Computed values

Q: What does r2SCAN give for RbC2N7O6 (P-1, No. 2)?
A: The Froehlich coupling parameter of the electron polaron is 16.7, the hole Fröhlich parameter αh is 21.3 and the effective LO phonon energy ħω_LO is 18 meV.